Simulation summary

- bixbyite In2O3, Cu dopant on an In site, charge -1, spin 1/2, on the In site with 6 O at a mean 2.19 Å, about C2 symmetry, nucleus: In with 6 O at 2.13 to 2.27 Å, 3.41 Å from the atom with the most spin, mean of 2 alike: hybrid DFT (HSE06) (remark: the isotropic part lacks core polarization) smallest-magnitude principal value of the ¹¹⁵In hyperfine tensor -9.82 MHz, principal ¹¹⁵In hyperfine coupling constant of intermediate magnitude -10.4 MHz, A(¹¹⁵In) principal value (largest in magnitude) -10.8 MHz